First-principles data

Formula & Space group & Functional & Result \\
\hline
Y$_2$ScO$_3$Cl$_3$ & Cmme & r²SCAN+D4 & E$_{form}$ -3.4 eV atom⁻¹ \\
CsFeO3 & Pbcm & r²SCAN & E$_{form}$ -1.4 eV atom⁻¹ \\
CeHg$_2$ & P6/mmm & r²SCAN & largest atom-resolved magnetic moment 1.24 μ_B \\
PbHgF$_3$ & P$\bar{3}$m1 & HSE06 & calculated lowest direct bandgap 4.20 eV; volumetric mass density 7.97 g cm⁻³; decomposition energy ΔE$_d$ (compound minus competing phases) 17 meV per atom \\
Sb4SeS5 & P1 & r²SCAN+rVV10 & E$_{form}$ -0.3 eV atom⁻¹ \\
BaSiB$_2$O$_6$ & P1 & DD-r²SCANH with spin-orbit coupling & energy by which the lowest direct gap exceeds the band gap with the DD-r2SCANH functional 0.09 eV \\
TiRh3H & Pm-3m & r²SCAN & net magnetization 0.0 μB/atom \\
Ni$_3$Te$_2$S$_2$ & R$\bar{3}$c & r²SCAN & net magnetization 0.0 μB/atom \\